Computed values

Task: estimate the DFT (r2SCAN) result for the point defect V_{N} in Si2N2O (Cmc21) (charge state +3) (remark: such values missed their lab check; metastable, as the same atoms form a lower defect; a lower, rearranged state exists; the frozen core may make Si's shifts 10 to 20% too large).
Answer: initial-state Si 2p core-level shift ΔE_B with respect to the perfect crystal for the atom at 2.2 Å from the defect centre 2.93 eV, initial-state chemical shift of the Si 2p binding energy with respect to the defect-free host, averaged over 2 atoms located 2.7 Å from the center of the defect 2.58 eV, initial-state Si 2p core-level shift ΔE_B with respect to the perfect crystal for the atom at 3.2 Å from the defect centre 1.53 eV, initial-state Si 2p core-level shift ΔE_B with respect to the perfect crystal for the atom at 3.3 Å from the defect centre 1.81 eV and initial-state Si 2p core-level shift ΔE_B with respect to the perfect crystal for the atom at 3.5 Å from the defect centre 1.86 eV